- AuSb8Te (R-3m): DFT (r2SCAN) total magnetic moment per atom 0.00 μ_B/atom
- BaBiPo8 (I4mm): r2SCAN+rVV10 total magnetic moment per atom 0.00 μ_B/atom
- N3 Na1 Ti2 (Cmc21, No. 36): r2SCAN+rVV10 total magnetic moment per atom 0.00 μ_B/atom
- Ba1 Sb1 Se4 Sn4 (R-3m, No. 166): DFT-PBE total magnetic moment per atom 0.00 μ_B/atom
- CsRbPb2Br6 (Pm): DFT (r2SCAN) total magnetic moment per atom 0.00 μ_B/atom
- H1 Na1 Se1 (R3m, No. 160): DFT (r2SCAN) total magnetic moment per atom 0.00 μ_B/atom
- Ag1 Cs2 Sb1 (Cmcm, No. 63): r2SCAN+rVV10 total magnetic moment per atom 0.00 μ_B/atom
- SnTaO3F (Pna21): DFT (r2SCAN) total magnetic moment per atom 0.00 μ_B/atom
- K1 N2 P1 (I-42d, No. 122): DFT (r2SCAN) total magnetic moment per atom 0.00 μ_B/atom
- Ba1 Pd1 Sb1 (P-6m2, No. 187): DFT (r2SCAN) total magnetic moment per atom 0.00 μ_B/atom
- S3 Sr1 (P-421m, No. 113): r2SCAN+rVV10 total magnetic moment per atom 0.00 μ_B/atom
- Cs2 Hf1 O3 (Cmcm, No. 63): DFT (r2SCAN) total magnetic moment per atom 0.00 μ_B/atom
- LiBaP (P63/mmc): DFT (r2SCAN) total magnetic moment per atom 0.00 μ_B/atom
- Se1 Ta2 (P4/nmm, No. 129): vdW-DF3-opt2 total magnetic moment per atom 0.00 μ_B/atom
- Hg1 Nb2 Ti2 (I4/mmm, No. 139): r2SCAN+rVV10 total magnetic moment per atom 0.00 μ_B/atom
- Ba1 Ga1 H1 Sn1 (P3m1, No. 156): DFT (r2SCAN) total magnetic moment per atom 0.00 μ_B/atom